AlLa₂O₆Sc (space group Cm, monoclinic)
functional: DFT-PBEsol
average bond length from Sc to its 5 closest atoms: 2.049 Å
average bond length from Al to its 5 closest atoms: 1.925 Å